DFT results

gaseous MoCl4(thf)2, name: tetrachlorobis(tetrahydrofuran)molybdenum / ωB97X-D3(BJ) / Hirshfeld charge on Mo: 0.59 e / Hirshfeld net atomic charge on each chlorine: -0.29 e / Hirshfeld charge on each tetrahydrofuran ligand: 0.29 e / Hirshfeld spin population ρ_spin(Mo): 1.59 / Hirshfeld atomic spin population of each Cl: 0.08 / Hirshfeld spin population on each tetrahydrofuran ligand: 0.03
gaseous MoO2H(iPr-amd)⁻, doublet, anion of: (N,N'-diisopropylacetamidinato)hydridodioxomolybdenum / ωB97X-D3(BJ) / Hirshfeld charge on Mo: 0.63 e / Hirshfeld net atomic charge on each oxygen: -0.49 e / net Hirshfeld charge on the single-atom hydrogen ligand of the central molybdenum: -0.17 e / Hirshfeld charge on the iPr-amd (N,N'-diisopropylacetamidinato) ligand: -0.49 e / Hirshfeld spin population ρ_spin(Mo): 0.81 / Hirshfeld atomic spin population of each O: 0.03